Computed values

V₉O₁₇ (P1̄), (001) biaxial strain, ε = +1.5% by LAK (remark: doubtful: the cells may differ in a second way, such as a distortion that only some of them made, so their differences needn't come from the stated change) → calculated bandgap 0.0 eV
Cs₂TlBr₃ (Immm) by PET-OMAD-S (machine-learned potential) → ΔE_f -1.5 eV atom⁻¹
C₄N₅Se₃ (P1̄), 4.5 GPa by r2SCAN+D3(BJ) → a-axis length 3.984 Å, b-axis lattice constant 8.274 Å, unit-cell edge length c 9.698 Å, ρ 3.927 g/cc, mean NN distance 1.473 Å, mean distance d_avg of the 2 nearest atoms from the Se site 1.811 Å
HfH₂Se₂ (C2/m) by DFT (LDA) (remark: doubtful: it includes the strain energy of another functional's geometry) → ΔE_f -0.8 eV atom⁻¹
KInS2 (Pna21) by DFT-r2SCAN → ΔE_f -1.1 eV atom⁻¹
Sr3Bi2 (R-3c) by DFT-r2SCAN → calculated min. direct gap 0.967 eV
Cd4Hf3SnO12 (P-1), +3% uniaxial strain along [001] by N12-SX → calculated bandgap 3.8 eV
Ag2SiTe3 (Imm2), +1.5% uniaxial strain along [100] by DFT-r2SCAN → a-axis length 4.432 Å, b-axis lattice constant 13.08 Å, unit-cell edge length c 6.335 Å, ρ 5.669 g/cc, mean NN distance 2.614 Å, shortest Te–neighbor distance in the first coordination shell 2.498 Å
ordered Cs₃Ta₀.₅Nb₀.₅Te₄ (P4̄3m) by DFT-r2SCAN → ΔE_f -1.0 eV atom⁻¹
C₁₀H₈I₂N₂Pt (C2/c), 2 GPa by rev-vdW-DF2 (remark: doubtful) → average electron effective mass 2.44 mₑ
Sr₂CaRuO₆ (I4/m), (001) biaxial strain, ε = -1.6% by HSE12s → net spin moment 0.2 μB/atom
Sb (C2/m) by BEEF-vdW → compression modulus 27 GPa [measured: Sb (rhombohedral, R-3m): bulk modulus 38.2 GPa]
ScTiCoIn (P4mm) by PET-OMat-S (machine-learned potential) → softest optical mode frequency at q = 0 (negative if unstable) 99.44 cm^-1
CI4 (I-42m) by HSE06+D3 → calculated min. direct gap 2.167 eV
Ag4Sn (R-3m) by MACE-MPA-0 (machine-learned potential) → C44 12.53 GPa, isotropic Poisson ratio (VRH) 0.393, polycrystalline longitudinal sound velocity 2.973 km s⁻¹, transverse acoustic velocity v_T in polycrystalline form 1.247 km s⁻¹, Debye temperature from elastic constants 154.9 K
Ta₂SnS₄Se₂ (P3m1) by vdW-DF3-opt2 → ΔE_f -0.8 eV atom⁻¹
WTiS₂Se₂ (P6̄m2) by rev-vdW-DF2 → cell volume per atom 20 Å^3/atom
Ca₅Ga₄Ge (P4/mmm) by DFT-HSE06 → cell volume per atom 25 Å^3/atom
CdGa₂ (I4/mmm) by r2SCAN+SOC → ΔE_f 0.1 eV atom⁻¹
InAl₅AsSb₅ (P3m1) by SevenNet-l3i5 (machine-learned potential) → softest optical mode frequency at q = 0 (negative if unstable) 26.04 cm^-1
HfS2Br2 (C2/m), +1.5% biaxial strain in the (001) plane by HSE06+D3 → longest S–neighbour distance in the first coordination sphere 2.047 Å, (001) out-of-plane strain -0.584 %
CsTl2TaSe4 (I-42m) by GAM → C44 1.69 GPa
In₂Te (Fmm2), +3.6% [100]/[010] shear strain by DFT (LDA) → near-Fermi-level density of states (DOS, window half-width ≈ 0.2 eV) 0.366 states/eV per atom, ⟨v_F⟩ 7.756 10⁵ m/s, strain energy per atom 3.463 meV atom⁻¹, shear stress 1.045 GPa
MgHF (Cmmm) by DFT-HSE06 → cell volume per atom 11 Å^3/atom